{"compound": "vapor-phase ZrCl2(NH2)2 splitting into neutral ZrCl2(NH2) and NH2 fragments", "method": "B2GP-PLYP-D3(BJ)//ωB97X-D3(BJ)", "remark": "not checked against measurements", "0 K bond dissociation energy [eV]": 4.25}
{"compound": "the gas-phase dissociation CF3CF=CH2 → CF3CCH2 + F", "system": "parent molecule: 2,3,3,3-tetrafluoropropene", "method": "ωB97M-V//ωB97X-D3(BJ)", "remark": "not checked against measurements", "0 K bond dissociation energy [eV]": 5.33}
{"compound": "gas-phase dissociation GaMe(NMe3) → GaMe + NMe3", "method": "r2SCAN-D4//ωB97X-D3(BJ)", "remark": "not checked against measurements", "0 K bond dissociation energy [eV]": 0.51}
{"compound": "the gas-phase dissociation TaCl5(OH2) → TaCl5 + H2O", "method": "B2GP-PLYP-D3(BJ)//ωB97X-D3(BJ)", "remark": "not checked against measurements", "0 K bond dissociation energy [eV]": 0.73}
{"compound": "reaction GeH3(SH)(g) → GeH2(SH)(g) + H(g)", "method": "CCSD(T)//ωB97X-D3(BJ)", "remark": "not checked against measurements", "0 K bond dissociation energy [eV]": 3.48}
{"compound": "the gas-phase dissociation AsF2Cl → AsFCl + F", "method": "B2GP-PLYP-D3(BJ)//ωB97X-D3(BJ)", "remark": "not checked against measurements", "0 K bond dissociation energy [eV]": 4.70}
{"compound": "the gas-phase dissociation ZnEt(NH2) → ZnEt + NH2", "method": "PBE0-D3(BJ)//ωB97X-D3(BJ)", "remark": "not checked against measurements", "0 K bond dissociation energy [eV]": 3.43}
{"compound": "gas-phase dissociation GeMe3(SiH3) → GeMe2(SiH3) + CH3", "method": "B2GP-PLYP-D3(BJ)//ωB97X-D3(BJ)", "remark": "not checked against measurements", "0 K bond dissociation energy [eV]": 3.25}
{"compound": "the gas-phase dissociation SiCl(OH) → SiCl + OH", "method": "r2SCAN-D4//ωB97X-D3(BJ)", "remark": "not checked against measurements", "0 K bond dissociation energy [eV]": 5.15}
{"compound": "reaction TiOCl2(g) → TiOCl(g) + Cl(g)", "method": "PBE0-D3(BJ)//ωB97X-D3(BJ)", "remark": "not checked against measurements", "0 K bond dissociation energy [eV]": 4.51}
{"compound": "reaction GaCl(NH2)2(g) → Ga(NH2)2(g) + Cl(g)", "method": "r2SCAN-D4//ωB97X-D3(BJ)", "remark": "not checked against measurements", "0 K bond dissociation energy [eV]": 4.50}
{"compound": "reaction Ti(O)H2(g) → TiH2(g) + O(g)", "method": "B2GP-PLYP-D3(BJ)//ωB97X-D3(BJ)", "remark": "not checked against measurements", "0 K bond dissociation energy [eV]": 7.22}
{"compound": "reaction BF3(g) → BF2(g) + F(g)", "method": "r2SCAN-D4//ωB97X-D3(BJ)", "remark": "not checked against measurements", "0 K bond dissociation energy [eV]": 7.13}
{"compound": "gas-phase dissociation SiEtCl2 → SiCl2 + C2H5", "method": "PBE0-D3(BJ)//ωB97X-D3(BJ)", "remark": "not checked against measurements", "0 K bond dissociation energy [eV]": 2.00}
{"compound": "the gas-phase dissociation NiCl2(OH2) → NiCl2 + H2O", "method": "ωB97M-V//ωB97X-D3(BJ)", "remark": "not checked against measurements", "0 K bond dissociation energy [eV]": 0.76}
{"compound": "the gas-phase dissociation Cu(nacnac)(PH3) → Cu(nacnac) + PH3", "system": "nacnac: N,N'-dimethyl-2,4-pentanediiminato", "method": "ωB97M-V//ωB97X-D3(BJ)", "remark": "not checked against measurements", "0 K bond dissociation energy [eV]": 1.03}
{"compound": "reaction MoHF5(g) → MoF5(g) + H(g)", "method": "ωB97M-V//ωB97X-D3(BJ)", "remark": "not checked against measurements", "0 K bond dissociation energy [eV]": 1.06}
{"compound": "vapor-phase C3H6 splitting into neutral C2H3 and CH3 fragments", "system": "parent molecule: propene", "method": "B2GP-PLYP-D3(BJ)//ωB97X-D3(BJ)", "remark": "not checked against measurements", "0 K bond dissociation energy [eV]": 4.24}
{"compound": "gas-phase dissociation RuCpH(CO)2 → RuCpH(CO) + CO", "method": "PBE0-D3(BJ)//ωB97X-D3(BJ)", "remark": "not checked against measurements", "0 K bond dissociation energy [eV]": 2.62}
{"compound": "vapor-phase Mo(CO)3(NH3) splitting into neutral Mo(CO)3 and NH3 fragments", "method": "ωB97M-V//ωB97X-D3(BJ)", "remark": "not checked against measurements", "0 K bond dissociation energy [eV]": 1.24}
{"compound": "gas-phase dissociation Ru(CO)4(CNMe) → Ru(CO)4 + CNMe", "system": "CNMe: methyl isocyanide", "method": "r2SCAN-D4//ωB97X-D3(BJ)", "remark": "not checked against measurements", "0 K bond dissociation energy [eV]": 1.75}
{"compound": "gas-phase dissociation n-C4H10 → nBu + H", "system": "parent molecule: butane", "method": "ωB97M-V//ωB97X-D3(BJ)", "remark": "not checked against measurements", "0 K bond dissociation energy [eV]": 4.28}
{"compound": "gas-phase dissociation MoCl4(NCMe) → MoCl4 + MeCN", "system": "NCMe: acetonitrile", "method": "B2GP-PLYP-D3(BJ)//ωB97X-D3(BJ)", "remark": "not checked against measurements", "0 K bond dissociation energy [eV]": 0.87}
{"compound": "gas-phase dissociation Al(iBu)Cl2 → Al(iBu)Cl + Cl", "method": "r2SCAN-D4//ωB97X-D3(BJ)", "remark": "not checked against measurements", "0 K bond dissociation energy [eV]": 5.01}
{"compound": "gas-phase dissociation HfF4(NMe3) → HfF3(NMe3) + F", "method": "r2SCAN-D4//ωB97X-D3(BJ)", "remark": "not checked against measurements", "0 K bond dissociation energy [eV]": 7.00}
{"compound": "vapor-phase Co(PF3)3 splitting into neutral Co(PF3)2 and PF3 fragments", "method": "PBE0-D3(BJ)//ωB97X-D3(BJ)", "remark": "not checked against measurements; the double hybrid and the other functionals disagree", "0 K bond dissociation energy [eV]": 1.62}
{"compound": "the gas-phase dissociation RhHCl → RhH + Cl", "method": "B2GP-PLYP-D3(BJ)//ωB97X-D3(BJ)", "remark": "not checked against measurements", "0 K bond dissociation energy [eV]": 3.16}
{"compound": "vapor-phase CH2(SiCl3)2 splitting into neutral SiCl3CH2 and SiCl3 fragments", "system": "parent molecule: bis(trichlorosilyl)methane", "method": "CCSD(T)//ωB97X-D3(BJ)", "remark": "not checked against measurements", "0 K bond dissociation energy [eV]": 3.99}
{"compound": "gas-phase dissociation SiMe3(NH2) → SiMe3 + NH2", "method": "B2GP-PLYP-D3(BJ)//ωB97X-D3(BJ)", "remark": "not checked against measurements", "0 K bond dissociation energy [eV]": 4.58}
{"compound": "gas-phase dissociation GaMe2(NSi2H6) → GaMe2 + NSi2H6", "method": "PBE0-D3(BJ)//ωB97X-D3(BJ)", "remark": "not checked against measurements", "0 K bond dissociation energy [eV]": 4.16}
{"compound": "the gas-phase dissociation MoCl4(NCMe) → MoCl3(NCMe) + Cl", "system": "NCMe: acetonitrile", "method": "ωB97M-V//ωB97X-D3(BJ)", "remark": "not checked against measurements", "0 K bond dissociation energy [eV]": 3.35}
{"compound": "gas-phase dissociation InMe(SMe) → In(SMe) + CH3", "method": "CCSD(T)//ωB97X-D3(BJ)", "remark": "not checked against measurements", "0 K bond dissociation energy [eV]": 0.82}